DFT results

Crystal, System, Theory, Remark, Result
a-InGaZnO4 (6.9 OH/nm²), "O atom (in AlClHO; bonded to H and Al, and to Zn of the surface) of the adsorbed product of the step O-AlMeCl* + H2O → O-AlCl(OH)* + CH4 (earlier: AlMe2Cl monomer binds at O-H and loses Me as CH4), areal coverage of 0.86 per square nanometer", HSE06 ΔSCF on r2SCAN+rVV10 geometries, "not checked against measurements; one small patch, and a learned potential made the glass; the surface is metastable, as it has a lower form; the product may have lower forms", O 1s core-level shift with respect to O bound to 2 H atoms in gaseous H2O -2.70 eV
α-cristobalite SiO2(101) slab terminated by 2.4 Me3SiO and 2.4 OH groups per nm² of surface, "Xe atom (no bond to the surface) of reacted XeF2 (split into Xe (with no bond to the surface), F (on Si) and CH3F (with CH3 from the slab, with no bond to the surface)), areal coverage of 0.61 per square nanometer", HSE06 ΔSCF on r2SCAN+rVV10 geometries, not checked against measurements; one of several forms of this termination; other products may be lower, Xe 3d5/2 core-level shift with respect to Xe bound to 2 F atoms in gaseous XeF2 -4.65 eV
a-In–Ga–Zn–O with cation ratio In:Ga:Zn = 2:1:1, "In atom (neighbours O at 2.14, 2.15, 2.17, 2.17 and 2.41 Å; nearest metal Ga at 3.15 Å; 2.27 Å from the defect) at an O vacancy (charge +1; the missing O was bonded to 3 In and 1 Zn; nearest metals In at 2.1 Å, Zn at 2.2 Å, In at 2.3 Å, In at 2.5 Å and Ga at 3.3 Å)", HSE06 on r2SCAN geometries, not checked against measurements; a learned potential made the glass; it may ionize in a larger cell; this method's Ga and In couplings were 30 to 70% too small in two measured radicals; the isotropic part lacks core polarization; this form is never the stable one in HSE06, isotropic hyperfine constant A_iso of ¹¹⁵In 1395 MHz; principal hyperfine parameter A_ii of ¹¹⁵In (smallest in magnitude) 1368 MHz; ¹¹⁵In hyperfine coupling tensor principal component (intermediate in magnitude) 1370 MHz; principal value of A(¹¹⁵In) with the largest magnitude 1447 MHz
monoclinic ZrO2, "Os(Zr) center, total spin moment of 0 μB in the -2 charge state and 1 μB in the -3 charge state, with a metastable structure in the -2 charge state", DFT-r2SCAN, a lower electronic state was found; one charge is never the lowest (negative U); the host also self-traps holes; such energies were too low in their lab check, vertical photoluminescence energy for hole capture at charge -3 2.01 eV; vertical photoionisation energy for hole release from charge state -2 3.55 eV